Calculated properties

Formula	Symmetry	System	Method	Result
LaPd2Cd	R-3m	-	r²SCAN	basal-plane ρe-ph at room temperature 16.11 μΩ cm; 300 K lattice-scattering resistivity along c 44.91 μΩ cm; electron-phonon mass enhancement parameter λ 0.381; electron mean free path λ (300 K) 7.189 nm
AgAuLaPt	#160	-	LDA	near-Fermi-level density of states (DOS, window half-width ≈ 0.2 eV) 0.352 states/eV per atom; mean carrier speed at the Fermi energy 6.179 10⁵ m/s
NbPdGa	P63/mmc	-	rSCAN	E_form -0.48 eV per atom
Ni3SbSn2	#191	-	SevenNet-l3i5 (machine-learned potential)	C44 26.84 GPa; polycrystalline Poisson's ratio ν (Hill average) 0.374; polycrystalline longitudinal elastic wave velocity vl 4.219 km s⁻¹; vt (polycrystal) 1.893 km s⁻¹; Debye temperature from elastic constants 242.9 K
MoSi2-type AlAu2	-	+1% biaxial strain in the (001) plane	HSE12	average volume per atom 16.5 Å^3/atom
CoHfNiSi3	#160	+1% biaxial strain in the (0001) plane	GGA-PBEsol	average volume per atom 14.5 Å^3/atom
ordered In0.25Al0.75Se	#186	-	HSE06+D3(BJ)	calculated band gap 1.60 eV
PdAl2	Fm-3m	+1.2% biaxial strain in the (001) plane	HSE	average volume per atom 17.3 Å^3/atom